Relaxed structures from a DFT study of the aqueous cleavage of the Si-N bond of Si(NH2)3-N(SiH3)2 (a cluster model of silicon nitride) by water (helped by H2PO4⁻); 3 further explicit waters

They can include metastable forms and fragments. Learned potentials proposed many of the starting structures.

An intermediate (22 H, 4 N, 8 O, 1 P and 3 Si atoms, charge -1, singlet), relaxed in B3LYP-D4 in a continuum of water:
38
pbc="F F F"
N -0.13 2.074 0.169
Si -0.286 0.181 0.736
N -1.948 0.466 1.007
N -0.595 -1.717 1.112
N 0.846 0.386 2.064
Si 0.179 0.733 3.628
Si 2.551 0.318 1.752
O 0.62 2.594 -3.587
O 0.755 -2.255 -2.11
P 0.325 -0.794 -2.129
O -1.177 -0.626 -2.395
O 1.192 0.073 -3.031
O 0.571 -0.23 -0.626
O 1.686 -3.361 0.107
O -1.807 2.032 -2.309
O -2.635 -2.367 -0.987
H -0.712 2.239 -0.671
H 0.832 2.31 -0.086
H -2.612 -0.259 1.26
H -2.404 1.362 0.872
H 0.257 -2.279 0.962
H -0.915 -1.896 2.068
H 1.275 0.77 4.625
H -0.799 -0.309 4.035
H -0.526 2.042 3.655
H 3.28 0.668 2.995
H 2.994 -1.031 1.318
H 2.944 1.279 0.689
H 1.38 -2.931 -0.745
H 0.607 2.67 -4.552
H -1.312 -2.106 0.476
H 0.851 1.634 -3.4
H 2.485 -2.875 0.357
H -0.42 2.747 0.884
H -1.051 2.372 -2.837
H -1.668 1.049 -2.34
H -2.512 -3.233 -1.402
H -2.119 -1.732 -1.563
